monoclinic HfO2 (space group #14), defect pair of niobium at the hafnium position and fluorine at the oxygen position (Nb(Hf)–F(O)), charge -1, spin 1/2, on the O site with 3 Hf at a mean 2.08 Å, about C1 symmetry, nucleus: Hf with 7 O at 2.04 to 2.29 Å, 3.31 Å from the atom with the most spin
functional: HSE06 hybrid DFT
remark: hardly checked against measurements for such a metal; this charge is never the stable one; the isotropic part lacks core polarization
¹⁷⁷Hf isotropic hyperfine parameter a_iso: 7.55 MHz
¹⁷⁷Hf anisotropic hyperfine parameter b (A∥ = a + 2b): 0.39 MHz